When an In atom (bonded to 6 O; 3.07 Å from the defect) at interstitial H (charge +1; as a hydroxyl; nearest metals In at 2.6 Å, Zn at 2.7 Å, In at 2.8 Å, Ga at 3.0 Å and In at 3.1 Å) in low-density a-InGaZnO₄ model with ρ = 5.53 g·cm⁻³ is calculated with r²SCAN (remark: not checked against measurements; a learned potential made the glass; without the cell's charged background, about 0.2 eV higher per unit of positive charge; with the core hole its sign may differ), the initial-state In 1s binding energy relative to the average for indium in the defect-free film is 0.10 eV and the initial-state In 1s core-level shift (CLS) from the same atom's binding energy in the pristine structure is 0.30 eV.